Simulation summary

[r²SCAN] MgLa2Zn4Si3 (C222), substitutional aluminum on the silicon site (4-fold site), 1 in 9: density of electronic states g(E) within roughly 0.4 eV on either side of the Fermi level = 0.263 states/eV per atom
[r²SCAN] Sr2Ca2Mg (I4/mmm): E_form = -0.01 eV/atom
[r²SCAN] Zn3S2Se (P31m), (10-10) face, 11.5 Å film: theoretical band gap Eg = 2.83 eV
[r²SCAN+SOC] Y2RuAgC (P4/mmm), substitutional platinum on the silver site, 1 in 6: density of electronic states g(E) within roughly 0.4 eV on either side of the Fermi level = 0.461 states/eV per atom
[HSE] TlNiO3 (Pnma), (0 0 1) face, 10.4 Å film (remark: doubtful: it includes the strain energy of another functional's geometry): specific surface energy = 0.85 J/m²
[GGA-PBEsol] Ir2RhCo3 (P3m1), (11-20) face, 6.6 Å film: work function Φ = 4.65 eV
[GGA-PBEsol] Sn2Si2Ge3 (P1), neutral silicon vacancy defect (site 3 of 4), 42-atom cell: mean outward displacement of first-shell atoms from the defect site = -0.487 Å, maximum host-atom displacement Δr_max = 1.474 Å
[r²SCAN] Pt2NiCuAl6 (P3m1), (11-20) face, 8.3 Å film: theoretical band gap Eg = 0.00 eV
[HISS] Ba2Zn2SiSn (P-6m2), (11-20) surface, 9.0 Å film: theoretical minimum direct energy gap = 0.558 eV
[HSE06+D3(BJ)] Bi2In2Sb2Te9 (Cm) (remark: doubtful: it includes the strain energy of another functional's geometry): E_form = -0.22 eV/atom
[GGA-PBEsol] ordered CsYS1.5Te0.5 (P3m1): elastic Debye temperature θD = 243.2 K
[GGA-PBEsol] ScB4 (P4/mbm), (100) surface, 13.8 Å film: theoretical band gap Eg = 0.00 eV
[GGA-PBEsol] HgSnS (P3m1), (11-20) surface, 9.9 Å film: electron affinity χ = 4.10 eV
[HSE] CdIn4Sb4S (Cm): theoretical maximum gap around the Fermi energy = 0.217 eV, theoretical energy gap between occupied and unoccupied states = 0.217 eV
[r²SCAN] ScTaRuIr (F-43m), substitutional zirconium on the tantalum site, 1 in 8: density of electronic states g(E) within roughly 0.4 eV on either side of the Fermi level = 0.774 states/eV per atom
[GGA-PBEsol] MnFeNiGa (F-43m), (1 1 0) face, 8.0 Å film (remark: doubtful): work function Φ = 4.78 eV
[LDA] Ca4Ag3Ge (R-3m), neutral antisite silver on the germanium sublattice, 32-atom cell: density of electronic states g(E) within roughly 0.4 eV on either side of the Fermi level = 0.496 states/eV per atom
[MS0] La2AgBi (P4/mmm), neutral antisite silver on the lanthanum sublattice, 32-atom cell: density of electronic states g(E) within roughly 0.4 eV on either side of the Fermi level = 0.756 states/eV per atom
[GGA-PBEsol] HfNb4N5 (I4/m): lowest zone-center optical phonon frequency (negative if imaginary) = 123.7 cm-1
[GGA-PBEsol] Ba2CaNbO6 (C2/m): E_form = -2.85 eV/atom
[HISS] SrI2 (R-3m), 2D sheet, 1 layer: electron affinity χ = 2.25 eV
[HSE] Sn3GeSi2 (Cm): density of electronic states g(E) within roughly 0.4 eV on either side of the Fermi level = 0.029 states/eV per atom
[GGA-PBEsol] La3Pt3InGaSn (Pm): density of electronic states g(E) within roughly 0.4 eV on either side of the Fermi level = 0.560 states/eV per atom, Hill-averaged shear modulus GH = 40.97 GPa, isotropic Young's modulus in the Voigt–Reuss–Hill (VRH) scheme = 108.4 GPa, highest Γ-point phonon frequency of the simulation cell = 171.0 cm-1, energy relative to the composition-weighted average of La3Pt3InSn2 and La3Pt3InGa2 in their Amm2 forms = 1.381 meV per atom, Poisson's ratio (Voigt–Reuss–Hill average) = 0.323
[r²SCAN] ordered Ag2Te0.5Se1.5S (Cm): density of electronic states g(E) within roughly 0.4 eV on either side of the Fermi level = 0.386 states/eV per atom, energy relative to the composition-weighted average of Ag2Te2S and Ag2Se2S in their C2/m forms = -4.298 meV per atom
[r²SCAN+rVV10] CsAg3Se2 (C2/m), (1 0 0) face, 15.2 Å film: specific surface energy = 0.59 J/m²
[optB88-vdW] CaPdPtGe2 (I-4m2), neutral germanium vacancy defect, 25-atom cell, from the pure elements: defect formation energy = 0.93 eV
[GGA-PBEsol] La3Pt8Ni (R-3m): density of electronic states g(E) within roughly 0.4 eV on either side of the Fermi level = 0.668 states/eV per atom
[r²SCAN50] CdHgZn3Se5 (Cm): photon energy at which the absorption coefficient reaches 10 μm⁻¹ = 4.330 eV, optical reflectivity at a wavelength of 589 nm = 16.58 %, refractive index at a wavelength of 589 nm = 2.373, refractive index at a wavelength of 193 nm = 2.822, Im(ñ) at 193 nm = 1.144
[r²SCAN] Fe3CoNi6 (P21/m), (010) surface, 6.0 Å film: density of electronic states g(E) within roughly 0.2 eV on either side of the Fermi level = 0.732 states/eV per atom, DOS spin polarization near EF = -59.96 %, maximum spin magnetic moment on a single atom = 3.214 Bohr magnetons
[MACE-MPA-0 (machine-learned potential)] TiRu5Si4 (P4/mmm): volume = 12.9 Å³/atom
[HSE] TaNbAsP (Pc): theoretical energy gap between occupied and unoccupied states = 0.000 eV
[r²SCAN] AgCu4Bi (F-43m), substitutional magnesium on the silver site, 1 in 4 (remark: doubtful): density of electronic states g(E) within roughly 0.4 eV on either side of the Fermi level = 0.242 states/eV per atom